DFT results

Nb4AlSn in #97 by DFT (r2SCAN) → volumetric mass density 7.713 g cm⁻³, avg. NN distance rNN 2.695 Å, lattice constant a 6.397 Å, cell parameter along the c axis 5.443 Å, mean Nb-site bond distance (CN = 5) 2.773 Å